First-principles data

When a free-standing (001) film of 6 cation layers cut from polar orthorhombic (Pca21) Hf0.5Zr0.5O2 (polar axis c, Hf and Zr in alternate planes, with 1 × (O replaced by 2 Cl) on each face per 26 Å² cell, faces named by its polarization as cut) is calculated with PBEsol on r²SCAN+rVV10 geometries (remark: not checked against measurements; the film left that phase as it relaxed, and what it became depends on the search; rough, as the bare film leaves this phase), the energy change from the bare film (per O replaced by 2 Cl, taking up HCl and giving off H2O, negative if favorable) is -0.963 eV. We ran one-shot HSE06 on r²SCAN+rVV10 orbitals and geometries on a free-standing HfO2 slab (parent phase: polar orthorhombic Pca21, orientation: (111), cation layers: 2) (c-axis polarization, 4 H2O added to each side of the slab, in-plane cell area 45 Å²) (remark: the same calculation in r2SCAN+rVV10 missed its lab check; includes the effect of the field from its faces' net charge) and found that its energy change from the bare film (per H2O taken up, negative if favorable) is -0.989 eV.